{"formula": "SrMgRhZn", "sg": "R3m, No. 160", "xc": "r²SCAN", "principal EFG component V_zz at the Sr site [×10²¹ V/m²]": -6.22, "EFG asymmetry parameter η at the Sr site": 0.00, "Sr NQCC (absolute value) [MHz]": 45.9, "highest Sr NQR frequency [MHz]": 7.65, "principal EFG component V_zz at the Mg site [×10²¹ V/m²]": 1.95, "EFG asymmetry parameter η at the Mg site": 0.00}